First-principles data

Compound  Space group  Case  Method  Remark  Result  expt.
Hf5Pt2Cu3In3Sn2  P6_3mc  -  r²SCAN+rVV10  -  formation energy -0.50 eV per atom  -
BaMgO2  P3_121  -  HSE06 hybrid DFT  -  theoretical least direct gap 4.82 eV; theoretical band gap with spin-orbit coupling 4.70 eV  -
Ti4TaN5  Immm  -  r2SCAN meta-GGA  -  density 7.55 g/cm³; energy above competing phases 55 meV/atom; cohesive energy 6.82 eV/atom; states at Fermi level 0.43 per eV per atom  -
CsLiPt8Cd2In13  P-4m2  -  r²SCAN+rVV10  -  density 10.39 g/cm³; energy above competing phases 16 meV/atom; cohesive energy 4.07 eV/atom; states at Fermi level 0.35 per eV per atom  -
Li2B3C2N  Cmcm  (001) surface plane  r2SCAN meta-GGA  -  work function 1.23 eV  -
ordered BaSr1.5Ca0.5SiO5  Cmmm  -  HSE06 hybrid DFT  -  theoretical band gap 5.41 eV  -
Zr3In  Pm-3n  -  r2SCAN meta-GGA  -  shear modulus 54 GPa; Young's modulus 137 GPa  -
K2Th3As3S2  I4/mmm  -  r²SCAN+rVV10  -  bulk modulus 59 GPa  -
Pd20Sb7  R-3  -  r2SCAN meta-GGA  -  formation energy -0.44 eV per atom  -
BiInS3  P321  (0001) surface plane  r²SCAN+rVV10  -  surface energy 0.11 J/m²  -
Ti5Si3N  P6_3/mcm  -  r2SCAN meta-GGA  -  theoretical band gap 0.00 eV  -
Ta2IrAl3  P6_3/mmc  -  r2SCAN meta-GGA  -  spin polarisation of the current, negative for the minority spin 0.00 %; lowest plasma frequency of any direction 2.86 eV; highest plasma frequency of any direction 3.96 eV; resistivity times mean free path 17.4 10⁻¹⁶ Ω m²; resistivity times mean free path, along the best axis 12.8 10⁻¹⁶ Ω m²; resistivity times mean free path, along the worst axis 21.1 10⁻¹⁶ Ω m²  -
LiAg2VS4  I-4  (100) surface plane  r²SCAN+rVV10  perhaps lowered by a distortion  surface energy 0.48 J/m²  -
CaAgMg2GaTe5  C222_1  -  r²SCAN+rVV10  -  shear modulus 8 GPa; Young's modulus 23 GPa  -
ordered Ni2Sn0.5Ge0.5  Pmn2_1  -  r2SCAN meta-GGA  -  volume 12.6 Å³ per atom  -
Ag2BiBr2F3  C2/m  (40-1) surface plane  r2SCAN meta-GGA  perhaps lowered by a distortion  surface energy 0.14 J/m²  -
RbK2BiSe3  P213  (111) surface  r²SCAN+rVV10  -  surface energy 0.40 J/m²  -
hcp nickel  P6_3/mmc  -  r2SCAN meta-GGA  -  bulk modulus 214 GPa  Ni (Fm-3m): bulk modulus = 177.3 GPa (soft)
SbAs3S4F6  Pbcm  -  r²SCAN+rVV10  no self-trapped carrier was found  hole self-trapping energy 0.00 eV  -
Zr19C16As4  R-3m  -  r2SCAN meta-GGA  -  magnetic moment 0.00 μB per atom  -
ScAgAl3  Cmmm  (010) surface plane  r2SCAN meta-GGA  -  surface energy 0.99 J/m²  -
Na2MgSiTe4  I-4  -  HSE06 hybrid DFT  -  theoretical band gap 2.27 eV  -
Zn5SbO7F  Imm2  -  HSE06 hybrid DFT  -  formation energy -1.61 eV per atom  -
Na5AgGe2Se7  C2/c  -  HSEsol  -  magnetic moment 0.00 μB per atom  -